First-principles data

Task: estimate the LAK on r²SCAN geometries result for an O atom (neighbours Ga at 1.87 Å (which has 5 O), Zn at 1.87 Å (4 O), Ga at 1.88 Å (3 O); 3.17 Å from the defect) at an O vacancy (charge +1; the missing O was bonded to 3 Ga; nearest metals Ga at 2.0 Å, Ga at 2.4 Å, Ga at 2.5 Å, Ga at 3.1 Å and Zn at 3.5 Å) in amorphous Ga-Zn oxide (Ga:Zn = 5:1) (remark: a learned potential made the glass; this form is never the stable one in HSE06).
Answer: net s spin on the atom (in its PAW sphere) 0.007 electrons and net p spin on the atom (in its PAW sphere) 0.069 electrons

Task: estimate the HSE06+D3(BJ)//r²SCAN+rVV10 result for a 4-atom Ti cluster on a free monolayer of MoS2, with one top S in 16 missing (lowest form found, unreacted with the surface) (remark: the same calculation in r2SCAN+rVV10 missed its lab check; rests on an intact structure that is metastable against reacting with the surface; the program warned about an electronic state; the flat form isn't level).
Answer: binding energy per atom against free atoms (positive if bound) 3.86 eV

Q: What does vdW-DF2 give for bis(N,N'-diisopropylacetamidinato)cobalt adsorbed on bare Cu(111) (undissociated, 0.67 molecules/nm²) (remark: partly dissociated, with a bond stretched by over 18%)?
A: The shortest bond from adsorbate Co to surface Cu is 2.71 Å.

Task: estimate the DFT-HSE06 result for O-site vacancy in a low-density amorphous InGaZnO4 model (4.75 g/cm³) (independent structural model 4 with 168 atoms) (remark: a learned potential made the glass; not checked against measurements; corrected for the glass's own relaxation).
Answer: long-range migration barrier from the deepest site (charge +2) 1.53 eV

Q: What does LC-ωPBE-D3(BJ)/SMD//B3LYP-D4 give for the aqueous cleavage of the Si-O bond of Si(OH)3-OH by H2O2 (keeping its O-O bond) (3 additional explicit H₂O, etchant at 1 mol L⁻¹, associative reaction path) (remark: this method missed its lab check)?
A: The Gibbs energy barrier at 25 °C (largest rise from the reactants or any minimum reached first) is 78.3 kJ/mol and the log10 of the Eyring rate per bond in s⁻¹ (25 °C, 1 mol/L of etchant) is -0.9.

Q: What does transition-state theory on r²SCAN+rVV10 give for bis(ethylcyclopentadienyl)ruthenium adsorbed on a full inhibitor layer of butanoic acid (bound by nPrCOOH + OH* → C4H7O2* + H2O; 3.4 per nm²), less one molecule per cell, on amorphous SiO2 surface bearing 4.1 OH groups per nm² (10 Pa gas pressure, 1.45 nm² cell) (remark: not checked against measurements; one patch of a glass that a learned potential made; the slab has a lower form; with estimated vibrations)?
A: The log10 of the equilibrium fractional coverage by the intact molecule, ignoring reactions (250 °C) is -7.4.

Task: estimate the DFT-r2SCAN result for an O atom (bonded to 2 Ga and 1 Zn; 3.80 Å from the defect) at interstitial H (charge +1; as a hydroxyl; nearest metals In at 2.6 Å, In at 2.7 Å, Ga at 2.9 Å, In at 3.0 Å and Ga at 3.1 Å) in amorphous In-Ga-Zn oxide (In:Ga:Zn = 3:1:2) (remark: not checked against measurements; a learned potential made the glass; without the cell's charged background, about 0.2 eV higher per unit of positive charge; with the core hole its sign may differ).
Answer: initial-state O 1s binding-energy shift (relative to its element's mean in the defect-free film) 0.42 eV and initial-state O 1s binding-energy shift (relative to the same atom without the defect) 0.01 eV

Task: estimate the HSE06-D3(BJ)//r²SCAN+rVV10 result for the reaction (O)2Sn(NMe2)2* + H2O → (O)2Sn(NMe2)(OH)* + HNMe2 (co-reactant's ligand exchange; following O-H* + Sn(NMe2)4 → O-Sn(NMe2)3* + HNMe2 and then O-H* + O-Sn(NMe2)3* → (O)2Sn(NMe2)2* + HNMe2; the grafted Sn is bonded to two O of the surface) on hydroxylated rutile SnO2(110), with 4.7 terminal OH and 4.7 bridging OH per nm² (1.29 nm² cell) (remark: not checked against measurements; sensitive to the slab's thickness; the starting fragment isn't quite the equation's).
Answer: adsorption energy before reaction (negative if bound) -0.73 eV, reaction energy (from the separated reactants to the separated products) -0.11 eV, reaction energy (from the separated reactants to the separated products, at the best site found) -0.07 eV, reaction energy (from the separated reactants to the adsorbed products, before desorption) -1.01 eV and desorption energy of the gaseous product 0.90 eV

Q: What does r²SCAN-D4//ωB97X-D3(BJ) give for the gas-phase dissociative electron attachment e⁻ + tBuF → tBu⁻ + F (parent molecule: tert-butyl fluoride) (remark: not checked against measurements)?
A: The thermochemical threshold energy at 0 K is 4.98 eV.

Task: estimate the r²SCAN + transition-state theory with r²SCAN vibrations result for lutetium-on-silicon-site plus silicon monovacancy pair in LuSi in Cmcm, No. 63 (remark: this method missed its lab check on diffusion in compounds).
Answer: log10 of the defect's own diffusion coefficient in cm²/s at 300 °C (along a) -31.3

Q: What does r²SCAN+rVV10 give for Ga-doped wurtzite Al0.75Sc0.25N with Ga on 8.33% of cation sites ((0001) film, -2% biaxial strain, one Al32Sc12Ga4N48 SQS) (remark: this method missed its lab check)?
A: The electromechanical coupling kt² is 7.4 %.

Q: What does vdW-DF2 give for MeSO3H adsorbed on bare Mo(110) (coverage 0.89 per nm², reacted: split into CH3SO (on Mo), O (on Mo) and OH (on Mo), 2 S-O bonds opened) (remark: the same calculation in r2SCAN+rVV10 missed its lab check; other products may be lower)?
A: The reactive adsorption energy from the gas (negative if exothermic) is -6.11 eV.

Q: What does r²SCAN+rVV10 give for an unsupported (011) nanosheet comprising 6 cationic layers of orthorhombic Pca21-ZrO2 (P ∥ c, 1×2 cell, 1 O²⁻ moved (P− face → P+ face) per 76 Å²) (remark: not checked against measurements)?
A: The spacing between cation layers 1 and 2 (counted from the polarization's positive face) is 1.477 Å, the spacing between cation layers 2 and 3 (counted from the polarization's positive face) is 1.908 Å, the spacing between cation layers 3 and 4 (counted from the polarization's positive face) is 1.714 Å, the spacing between cation layers 4 and 5 (counted from the polarization's positive face) is 2.012 Å and the spacing between cation layers 5 and 6 (counted from the polarization's positive face) is 1.495 Å.

Q: What does RPBE//r²SCAN+rVV10 give for the etch reaction MgCl2(s) + HCOOH(g) → MgCl(HCOO)(g) + HCl(g) of bulk MgCl2 in R-3m (remark: only r2SCAN+rVV10 has a lab check's verdict)?
A: The overall reaction energy per atom removed is 1.39 eV.

Q: What does optB88-vdW on rev-vdW-DF2 geometries give for an ordered monolayer of the carboxylic acid C7H6O2 (R-COOH → RCOO* + ½ H2, R = phenyl) on (0001) face of bare ruthenium (3.97 × 10¹⁴ molecules/cm², 2 per cell) (remark: this kind of calculation missed its lab check; such changes were mostly too negative; noisy by about 0.05 eV)?
A: The change in work function on coating is -1.62 eV.

Q: What does harmonic transition-state theory on optB88-vdW//rev-vdW-DF2 give for the elementary step *EtCp + *O → *cyclo[C(CHCH3)CHCHCHCH] + *OH over Ir(111) (remark: the same calculation in rev-vdW-DF2 missed its lab check on barriers; the barrier may be too low, as DFT didn't follow the whole path)?
A: The log10 of the forward rate constant in s⁻¹ (200 °C, per site at unit coverages) is 2.9, the log10 of the forward rate constant in s⁻¹ (300 °C, per site at unit coverages) is 4.7, the log10 of the forward rate constant in s⁻¹ (400 °C, per site at unit coverages) is 6.0 and the log10 of the backward rate constant in s⁻¹ (300 °C, per site at unit coverages) is 2.6.

Task: estimate the DFT (LDA) result for anatase-structured TiO2 ((001) film clamped to the lattice of SrRuO3, space group P41212, the ideal anatase cell's axes a ≤ b) (remark: the same calculation in PBEsol on the r2SCAN+rVV10 structure missed its lab check).
Answer: optical permittivity along a 6.82, optical permittivity along b 6.82 and optical permittivity along c 6.47

Q: What does r²SCAN+rVV10 give for polar orthorhombic (Pca21) Hf0.5Zr0.5O2 with Mg on 6.25% of the cation sites and compensating vacancies on 3.12% of the O sites (zero stress, one Hf15Zr15Mg2O62 SQS supercell, coherent switching path through the t-phase) (remark: this method missed its lab check; the tetragonal structure is distorted; real films switch at far lower fields)?
A: The intrinsic coercive field from the path's steepest slope (forward) is 10.2 MV/cm and the intrinsic coercive field from the path's steepest slope (backward) is 8.9 MV/cm.

Task: estimate the DFT-r2SCAN result for an O atom (bonded to 1 In and 2 Ga; 3.64 Å from the defect) at interstitial H (charge -1; as a hydroxyl; nearest metals Ga at 2.4 Å, In at 2.5 Å, Ga at 2.8 Å, Ga at 2.9 Å and In at 3.0 Å) in amorphous In-Ga-Zn oxide (In:Ga:Zn = 1:2:1) (remark: such values missed their lab check; a learned potential made the glass; it may ionize in a larger cell; metals trap two of the electrons, and in HSE06 such forms are almost never as stable as charge +1; includes a lasting rearrangement of the glass).
Answer: quadrupole coupling C_Q of ¹⁷O 4.86 MHz and field-gradient asymmetry η 0.67

Q: What does DFT-r2SCAN give for an In atom (bonded to 6 O; to 5 O without the defect; 2.67 Å from the defect) at interstitial H (charge -1; as a hydroxyl; nearest metals Zn at 2.5 Å, In at 2.5 Å, Zn at 2.6 Å, Zn at 2.6 Å and In at 2.7 Å) in amorphous InGaZnO_x (In/Ga/Zn molar ratio 1/1/4) (remark: not checked against measurements; a learned potential made the glass; it may ionize in a larger cell; metals trap two of the electrons, and in HSE06 such forms are almost never as stable as charge +1; includes a lasting rearrangement of the glass; without the cell's charged background, about 0.2 eV higher per unit of positive charge; with the core hole its sign may differ)?
A: The initial-state In 1s binding-energy shift (relative to its element's mean in the defect-free film) is 0.15 eV and the initial-state In 1s binding-energy shift (relative to the same atom without the defect) is 0.23 eV.

Q: What does rev-vdW-DF2 give for the reaction SiI2OCH(CH2N(CH3)2)(CH3)* → SiIOCH(CH2N(CH3)2)(CH3)* + I* on Ni-terminated δ-Ni2Si(100) (axes b < a < c) (remark: not checked against measurements)?
A: The reaction energy (each species adsorbed separately) is -0.48 eV.

Task: estimate the PBEsol ΔSCF on r²SCAN+rVV10 geometries result for a C atom (bonded to 2 H and C; one of 2 alike) of gaseous 2,3-dimethyl-1,3-butadiene (dmbd) (free molecule).
Answer: core-level C 1s binding energy (from the vacuum level, calibrated to one measured line) 289.74 eV and core-level C 1s binding-energy shift (relative to C bonded to 4 H in gaseous CH4) -1.10 eV

Task: estimate the ωB97M-V//ωB97X-D3(BJ) result for the gas-phase DEA reaction SiBr4 + e⁻ → SiBr3 + Br⁻ (remark: not checked against measurements).
Answer: thermochemical threshold energy at 0 K 0.52 eV

Task: estimate the r²SCAN+rVV10 result for Ag lattice-matched in-plane to an Au(110) substrate.
Answer: biaxial misfit strain (positive if stretched) (against its own fcc (110)) 0.6 %